r2SCAN+U+rVV10 shifted to the HSE06 gap predicts that TlBiMnBr6 [P-31c] has a direct absorption onset at α = 1 μm⁻¹ of 3.71 eV, a calculated absorption onset relative to the band gap of 0.03 eV, a direct absorption onset at α = 10 μm⁻¹ of 3.93 eV, an absorption coefficient at 589 nm from direct transitions of 0.00 per μm and a theoretical maximum power conversion efficiency of a 0.5 μm thick solar cell from direct absorption of 0.5 %.
r2SCAN shifted to the HSE06 gap predicts that TbTaO4 (terbium tantalate) [P2/c] (remark: 4f levels left out) has a direct absorption onset at α = 1 μm⁻¹ of 6.11 eV, a calculated absorption onset relative to the band gap of 0.44 eV, a direct absorption onset at α = 10 μm⁻¹ of 6.34 eV, an absorption coefficient at 589 nm from direct transitions of 0.00 per μm and a theoretical maximum power conversion efficiency of a 0.5 μm thick solar cell from direct absorption of 0.0 %.
r2SCAN shifted to the HSE06 gap gives aragonite-type praseodymium borate (remark: 4f levels left out) a direct absorption onset at α = 1 μm⁻¹ of 6.56 eV, a calculated absorption onset relative to the band gap of 0.21 eV, a direct absorption onset at α = 10 μm⁻¹ of 7.46 eV, an absorption coefficient at 589 nm from direct transitions of 0.00 per μm and a theoretical maximum power conversion efficiency of a 0.5 μm thick solar cell from direct absorption of 0.0 %.
r2SCAN+U shifted to the HSE06 gap predicts that BaMn(PO4)2 [C2/m] has a direct absorption onset at α = 1 μm⁻¹ of 3.56 eV, a calculated absorption onset relative to the band gap of 0.17 eV, a direct absorption onset at α = 10 μm⁻¹ of 3.85 eV, an absorption coefficient at 589 nm from direct transitions of 0.00 per μm and a theoretical maximum power conversion efficiency of a 0.5 μm thick solar cell from direct absorption of 1.0 %.
r2SCAN+U shifted to the HSE06 gap gives ZnNiGeO4 [P4122] a direct absorption onset at α = 1 μm⁻¹ of 4.41 eV, a calculated absorption onset relative to the band gap of 0.71 eV, a direct absorption onset at α = 10 μm⁻¹ of 5.24 eV, an absorption coefficient at 589 nm from direct transitions of 0.00 per μm and a theoretical maximum power conversion efficiency of a 0.5 μm thick solar cell from direct absorption of 0.0 %.
r2SCAN shifted to the HSE06 gap predicts that Ca2PtO4 [Imma] has a direct absorption onset at α = 1 μm⁻¹ of 3.06 eV, a calculated absorption onset relative to the band gap of 0.35 eV, a direct absorption onset at α = 10 μm⁻¹ of 4.39 eV, an absorption coefficient at 589 nm from direct transitions of 0.00 per μm and a theoretical maximum power conversion efficiency of a 0.5 μm thick solar cell from direct absorption of 3.3 %.
r2SCAN shifted to the HSE06 gap predicts that RaPbF6 [R-3] has a direct absorption onset at α = 1 μm⁻¹ of 5.54 eV, a calculated absorption onset relative to the band gap of 0.17 eV, a direct absorption onset at α = 10 μm⁻¹ of 5.99 eV, an absorption coefficient at 589 nm from direct transitions of 0.00 per μm and a theoretical maximum power conversion efficiency of a 0.5 μm thick solar cell from direct absorption of 0.0 %.
r2SCAN shifted to the HSE06 gap gives Li2SeO4·H2O [P2_1] a direct absorption onset at α = 1 μm⁻¹ of 7.00 eV, a calculated absorption onset relative to the band gap of 0.60 eV, a direct absorption onset at α = 10 μm⁻¹ of 7.37 eV, an absorption coefficient at 589 nm from direct transitions of 0.00 per μm and a theoretical maximum power conversion efficiency of a 0.5 μm thick solar cell from direct absorption of 0.0 %.
r2SCAN+rVV10 shifted to the HSE06 gap gives C12H8Cl2O9Pb2S2 [P-1] a direct absorption onset at α = 1 μm⁻¹ of 4.08 eV, a calculated absorption onset relative to the band gap of 0.05 eV, a direct absorption onset at α = 10 μm⁻¹ of 4.16 eV, an absorption coefficient at 589 nm from direct transitions of 0.00 per μm and a theoretical maximum power conversion efficiency of a 0.5 μm thick solar cell from direct absorption of 0.0 %.
r2SCAN shifted to the HSE06 gap gives RbNp2F11 [Ibam] a direct absorption onset at α = 1 μm⁻¹ of 3.67 eV, a calculated absorption onset relative to the band gap of 0.01 eV, a direct absorption onset at α = 10 μm⁻¹ of 6.21 eV, an absorption coefficient at 589 nm from direct transitions of 0.00 per μm and a theoretical maximum power conversion efficiency of a 0.5 μm thick solar cell from direct absorption of 0.3 %.
r2SCAN+rVV10 shifted to the HSE06 gap predicts that C14H16 [P-1] has a direct absorption onset at α = 1 μm⁻¹ of 5.44 eV, a calculated absorption onset relative to the band gap of 0.05 eV, a direct absorption onset at α = 10 μm⁻¹ of 5.54 eV, an absorption coefficient at 589 nm from direct transitions of 0.00 per μm and a theoretical maximum power conversion efficiency of a 0.5 μm thick solar cell from direct absorption of 0.0 %.
r2SCAN+rVV10 shifted to the HSE06 gap gives CeYBr6 [C2/m] a direct absorption onset at α = 1 μm⁻¹ of 6.16 eV, a calculated absorption onset relative to the band gap of 1.87 eV, a direct absorption onset at α = 10 μm⁻¹ of 6.97 eV, an absorption coefficient at 589 nm from direct transitions of 0.00 per μm and a theoretical maximum power conversion efficiency of a 0.5 μm thick solar cell from direct absorption of 0.0 %.
r2SCAN shifted to the HSE06 gap gives BaZnOS (barium zinc oxysulfide) [P3m1] a direct absorption onset at α = 1 μm⁻¹ of 3.57 eV, a calculated absorption onset relative to the band gap of 0.05 eV, a direct absorption onset at α = 10 μm⁻¹ of 4.21 eV, an absorption coefficient at 589 nm from direct transitions of 0.00 per μm and a theoretical maximum power conversion efficiency of a 0.5 μm thick solar cell from direct absorption of 1.0 %.
r2SCAN+U shifted to the HSE06 gap predicts that Rb2KMn2F7 [I4/mmm] has a direct absorption onset at α = 1 μm⁻¹ of 6.66 eV, a calculated absorption onset relative to the band gap of 1.64 eV, a direct absorption onset at α = 10 μm⁻¹ of 7.70 eV, an absorption coefficient at 589 nm from direct transitions of 0.00 per μm and a theoretical maximum power conversion efficiency of a 0.5 μm thick solar cell from direct absorption of 0.0 %.
r2SCAN+rVV10 shifted to the HSE06 gap gives C6H8N2OS [P21/c] a direct absorption onset at α = 1 μm⁻¹ of 4.51 eV, a calculated absorption onset relative to the band gap of 0.10 eV, a direct absorption onset at α = 10 μm⁻¹ of 4.60 eV, an absorption coefficient at 589 nm from direct transitions of 0.00 per μm and a theoretical maximum power conversion efficiency of a 0.5 μm thick solar cell from direct absorption of 0.0 %.
r2SCAN+rVV10 shifted to the HSE06 gap predicts that C14H16N2O2S4 [P21/c] has a direct absorption onset at α = 1 μm⁻¹ of 2.80 eV, a calculated absorption onset relative to the band gap of 0.03 eV, a direct absorption onset at α = 10 μm⁻¹ of 2.80 eV, an absorption coefficient at 589 nm from direct transitions of 0.00 per μm and a theoretical maximum power conversion efficiency of a 0.5 μm thick solar cell from direct absorption of 7.1 %.